Computed values

Formula	Symmetry	Functional	Computed band-gap energy [eV]
Pt2CoNiCu2Al4	Cm	HISS+SOC	0.00